{"formula": "Be2O4Si", "sg": "I-42d", "xc": "DD-r2SCANH", "DD-r²SCANH E_g(min. direct) − E_g(fundamental) [eV]": 0.06}
{"formula": "BeWSiO6", "sg": "P312", "xc": "DD-r2SCANH with spin-orbit coupling", "DD-r²SCANH E_g(min. direct) − E_g(fundamental) [eV]": 0.58}
{"formula": "triclinic S2SbTl", "xc": "DD-r2SCANH with spin-orbit coupling", "DD-r²SCANH E_g(min. direct) − E_g(fundamental) [eV]": 0.01}
{"formula": "FO4Sc3", "sg": "Cmcm", "xc": "DD-r2SCANH", "DD-r²SCANH E_g(min. direct) − E_g(fundamental) [eV]": 0.00}
{"formula": "NaGaTe2", "sg": "Cmc21", "xc": "DD-r2SCANH with spin-orbit coupling", "DD-r²SCANH E_g(min. direct) − E_g(fundamental) [eV]": 0.00}
{"formula": "In2O9Sc4", "sg": "P-3c1", "xc": "DD-r2SCANH with spin-orbit coupling", "DD-r²SCANH E_g(min. direct) − E_g(fundamental) [eV]": 0.00}
{"formula": "Cu2ZnBr4", "sg": "I-42m", "xc": "DD-r2SCANH with spin-orbit coupling", "DD-r²SCANH E_g(min. direct) − E_g(fundamental) [eV]": 0.00}
{"formula": "Br8CsIn5O12Te4", "sg": "P1", "xc": "DD-r2SCANH with spin-orbit coupling", "DD-r²SCANH E_g(min. direct) − E_g(fundamental) [eV]": 0.01}